aqueous cleavage of the Si-O bond of Si(OH)3-OSi(OH)3 (a cluster model of SiO2) by water (helped by NH4⁺), associative pathway, 3 additional explicit waters, etchant concentration 1 mol/L
functional: LC-ωPBE-D3(BJ)/SMD//B3LYP-D4
remark: this method missed its lab check; in ωB97M-V/SMD it lies below a neighboring minimum, so is no barrier from that side
Gibbs free energy of the first transition state (Si-O bond formation) relative to the separated reactants at 25 °C: 60.8 kJ/mol
Gibbs free energy of the second transition state (H transfer) relative to the separated reactants at 25 °C: 71.2 kJ/mol